DFT results

formula  case  theory  remark  C 1s binding energy (referenced to the vacuum level of the adsorbate-free surface, calibrated to one measured line) [eV]
a-Al2O3 (7.2 OH/nm²)  C atom (bonded to 4 C; one of 2 alike) of intact adsorbed 2,2,6,6-tetramethyl-3,5-heptanedione (enol), adsorbate coverage of 0.45 per nm²  r2SCAN ΔSCF on r2SCAN+rVV10 geometries  its lab check passed, but had no case like this; one small patch, and a learned potential made the glass; the surface is metastable, as it has a lower form  290.78
hydroxylated w-ZnO(0001) with a bridging OH coverage of 5.6 nm⁻²  C atom (bonded to H and 2 O, and to O of the surface) of intact adsorbed HCOOH, adsorbate coverage of 0.92 per nm²  r2SCAN ΔSCF on r2SCAN+rVV10 geometries  the slab has an unscreened polarization field; the slab's own field lowers the top's lines by roughly 0.2 eV against the substrate's; at best metastable, as a reacted form is lower; a bond of the surface opens  292.36